SnPt2Sb2Te6 (R3m), -2% biaxial strain in the (0001) plane by r²SCAN+rVV10 -> near-Fermi-level density of states (DOS, window half-width ≈ 0.4 eV) 0.448 states/eV per atom
FeSb3 skutterudite by optB86b-vdW -> near-Fermi-level density of states (DOS, window half-width ≈ 0.4 eV) 0.754 states/eV per atom, near-E_F spin polarization -58.31 %, highest spin moment of any atom 0.897 μB
WMoN2 (P3m1) by PBEsol -> near-Fermi-level density of states (DOS, window half-width ≈ 0.4 eV) 0.398 states/eV per atom
TiW2NbCo8 (P3m1) by PBE -> near-Fermi-level density of states (DOS, window half-width ≈ 0.4 eV) 1.488 states/eV per atom, near-E_F spin polarization -1.60 %, highest spin moment of any atom 0.176 μB
MoReS2Te2 (Imm2), +2% equibiaxial strain in (001) by PBE -> near-Fermi-level density of states (DOS, window half-width ≈ 0.4 eV) 0.398 states/eV per atom
HgGaAl4Se8 (F-43m) by PBEsol -> near-Fermi-level density of states (DOS, window half-width ≈ 0.4 eV) 0.141 states/eV per atom
NbTiS4 (Pmn21) by PBEsol -> near-Fermi-level density of states (DOS, window half-width ≈ 0.4 eV) 0.443 states/eV per atom
Hf5Nb3C8 (P4/mmm), +0.75% equibiaxial strain in (100) by PBEsol -> near-Fermi-level density of states (DOS, window half-width ≈ 0.4 eV) 0.250 states/eV per atom, strain energy 2.349 meV/atom, average in-plane normal stress (+ tensile, − compressive) 4.403 GPa
Li2Zn2GaSb (Pm) by r²SCAN+rVV10 -> near-Fermi-level density of states (DOS, window half-width ≈ 0.4 eV) 0.163 states/eV per atom
AlB2Sb3 (P-6m2) by PBE+D3(BJ) -> near-Fermi-level density of states (DOS, window half-width ≈ 0.4 eV) 0.329 states/eV per atom
Pb2Si6C5Ge3 (P3m1) by PBEsol (remark: doubtful: the average over energy may be far from the value at the Fermi level itself, and can even change the other way) -> near-Fermi-level density of states (DOS, window half-width ≈ 0.4 eV) 0.264 states/eV per atom
NbCoAl (Amm2), +1% axial strain in the [010] direction by PBEsol -> near-Fermi-level density of states (DOS, window half-width ≈ 0.4 eV) 0.947 states/eV per atom, strain energy 1.189 meV/atom, σ (uniaxial, tension positive) 2.966 GPa